First-principles data

* MgZnCdSeTe2 in C2: PBEsol longitudinal acoustic velocity (polycrystalline average) 3.655 km s⁻¹, shear sound speed (polycrystalline) 1.812 km s⁻¹, θ<sub>D</sub>^el 196.1 K
* monoclinic CsHS in #11, (010) in-plane biaxial strain of +0.5%: r2SCAN (remark: without LO-TO splitting) maximum zone-center phonon frequency (no LO-TO splitting) 2660 cm-1
* monoclinic AsSeF in #11: HSE06+D3(BJ) average electron effective mass 0.48 mₑ
* rhombohedral Al<sub>3</sub>In<sub>4</sub>Sb<sub>6</sub>As in #160: PBEsol heat of formation -0.08 eV atom⁻¹
* hexagonal Rh<sub>5</sub>Mo in #189: r2SCAN+SOC calculated band gap 0.00 eV
* orthorhombic Sn<sub>2</sub>Pb<sub>2</sub>S<sub>3</sub>Te in #47: MACE-MPA-0 (machine-learned potential) atomic volume 28.3 Å^3/atom
* monoclinic GaIn<sub>2</sub>ScN<sub>4</sub> in #12, (010) in-plane biaxial strain of +1.5%: HSE06 calculated min. direct gap 2.134 eV
* tetragonal Pt<sub>3</sub>Cr<sub>2</sub> in #139: r2SCAN (remark: doubtful: it relaxed to a cell whose proportions differ from the given one's by over 8%) net magnetic moment μ 1.37 Bohr magnetons per atom